clean Al(111), Cl atom (bonded to Si) of intact adsorbed SiHCl3, coverage 0.91 per nm²
functional: r2SCAN+rVV10
remark: partly dissociated, with a bond stretched by over 18%; at best metastable, as a reacted form is lower
bond length Cl-Si: 2.07 Å
height above the adsorbate-free surface's top heavy atom: 4.1 Å

(100)-oriented ScN surface (Fm3̄m), 15.7 Å slab, relaxed in the 1×1 cell, cut between atomic planes 2.25 Å apart, with Sc and N outermost on both sides, for the outermost N atom
functional: r2SCAN
outward displacement from the bulk site: -0.06 Å
lateral displacement from the bulk site: 0.00 Å
Bader charge: -1.88 e
shortest N-Sc distance: 2.19 Å

o-ZrO₂ (Pca2₁, polar), clamped to the polar phase's (011) plane at -2% biaxial strain, in its own lowest orientation
functional: LDA
remark: not checked against measurements
energy relative to the polar Pca21 film: 0.0 meV per formula unit

a layer of atomic N on the Si-terminated C49-TiSi2(021) surface, axes a < c < b, 4.9 N atoms/nm²
functional: BEEF-vdW on rescaled rev-vdW-DF2 geometries
remark: the same calculation in rev-vdW-DF2 missed its lab check on pure metals; the real surface would probably be partly covered by its own adatoms
mean adsorption energy per N atom (N taken from gaseous NH3 minus 3/2 H2, negative if exothermic): -0.25 eV

silicon (111) with a full monolayer of CH₃, one on each top-layer atom, etch step (*Si)3Si(CH3) + HCl(g) → (*Si)3SiCl + CH4(g) (HCl replacing CH3), 1.15 nm² cell
functional: transition-state theory on RPBE//r2SCAN+rVV10
remark: r2SCAN+rVV10 missed its lab check on barriers; a lower path may exist
log10 of the rate of crossing the barrier in s⁻¹ (from the gas at 1 Torr, per free site, 25 °C): -45.3
log10 of the rate of crossing the barrier in s⁻¹ (from the gas at 1 Torr, per free site, 250 °C): -24.2
log10 of the rate of crossing the barrier in s⁻¹ (from the gas at 1 Torr, per free site, 600 °C): -13.0

α-cristobalite SiO2(101) with 4.9 single silanols per nm², O atom (in GeH3O3; bonded to 2 O) of the adsorbed product of the step O-GeH3* + O3 → O-GeH2(OOOH)* (earlier: Ge2H6 binds at O-H and loses GeH3 as GeH4; GeH3 = germyl), coverage 0.61 per nm²
functional: PBEsol ΔSCF on r2SCAN+rVV10 geometries
remark: its lab check passed, but had no case like this; the product may have lower forms; less sure, as electrons probably drifted into a level that the hole pulls down
core-level O 1s binding energy (from the vacuum level of the adsorbate-free surface, calibrated to one measured line): 541.05 eV
core-level O 1s binding-energy shift (relative to the substrate's own line): 3.11 eV

Y- and H-doped o-HfO₂ (Pca2₁), Y on 3.12% of cation sites and H on 1.56% of anion sites, stress-free, one quasi-random Hf31YO63H cell
functional: PBEsol
remark: not checked against measurements
lattice constant a: 5.232 Å
lattice constant b: 5.025 Å
lattice constant c: 5.052 Å

two-dimensional NbOBr₂ monolayer with the NbOI₂-type lattice, at -1% biaxial strain, uniform polarization reversal at fixed lattice
functional: r2SCAN+rVV10
remark: not checked against measurements
switching barrier: 3.15 meV per 8-atom cell

2H-MoSe₂ (P63/mmc) with a substitutional O_Se density of 6.7×10²⁰ cm⁻³ (2.08% of the Se sublattice), bulk layered crystal, periodic array of neutral dopants, at the undoped r2SCAN+rVV10 lattice, no spin-orbit coupling
functional: r2SCAN on r2SCAN+rVV10 geometries
remark: not checked against measurements
shift of the valence band edge on doping (aligned at the host's cores): 0.037 eV
spectral weight kept by the valence band edge: 96 %
share of the valence band edge on O: 1.3 %
shift of the conduction band edge on doping (aligned at the host's cores): 0.026 eV
spectral weight kept by the conduction band edge: 86 %
share of the conduction band edge on O: 0.2 %

aqueous oxidation of the Si-As bond of SiH2(OH)-AsH2 (a cluster model of arsenic-doped silicon) by H2SO5, 3 further explicit waters, etchant at 1 mol/L, its parts already together, multistep oxidation
functional: ωB97M-V/SMD//B3LYP-D4
remark: this method missed its lab check; B3LYP-D4 and ωB97M-V disagree, so the saddle may be misplaced
gas-phase electronic part of the Gibbs energy barrier at 25 °C: -13.2 kJ/mol
continuum solvation part of the Gibbs energy barrier at 25 °C: 52.3 kJ/mol
zero-point part of the Gibbs energy barrier at 25 °C: 0.0 kJ/mol
thermal enthalpy part of the Gibbs energy barrier at 25 °C: 1.3 kJ/mol
entropic (-TΔS) part of the Gibbs energy barrier at 25 °C: 48.9 kJ/mol

amorphous In-Ga-Zn oxide (In:Ga:Zn = 2:3:1), O atom (neighbours Zn at 1.96 Å (which has 4 O), In at 2.11 Å (5 O), In at 2.23 Å (6 O), In at 2.46 Å (5 O); 2.14 Å from the defect) at an O vacancy (charge +2; the missing O was bonded to 2 In and 1 Ga; nearest metals In at 1.7 Å, Ga at 2.1 Å, In at 2.5 Å, Ga at 2.8 Å and Zn at 3.0 Å), 1 eV broadening, energy scale calibrated to ZnO's measured peak
functional: r2SCAN with a full core hole
remark: not checked against measurements; a learned potential made the glass; includes a lasting rearrangement of the glass
peak cross-section of the O K-edge absorption (1st of 2 peaks): 1.26 Mb
peak cross-section of the O K-edge absorption (2nd of 2 peaks): 0.77 Mb

amorphous Ga-Zn oxide (Ga:Zn = 1:5), Zn atom (bonded to 4 O; 2.52 Å from the defect) at interstitial H (charge -1; as a hydroxyl; nearest metals Zn at 2.5 Å, Zn at 2.6 Å, Zn at 2.7 Å, Zn at 2.8 Å and Zn at 2.9 Å)
functional: r2SCAN
remark: not checked against measurements; a learned potential made the glass; metals trap two of the electrons, and in HSE06 such forms are almost never as stable as charge +1; includes a lasting rearrangement of the glass; without the cell's charged background, about 0.2 eV higher per unit of positive charge; with the core hole its sign may differ
initial-state Zn 1s binding-energy shift (relative to its element's mean in the defect-free film): 0.37 eV
initial-state Zn 1s binding-energy shift (relative to the same atom without the defect): 0.24 eV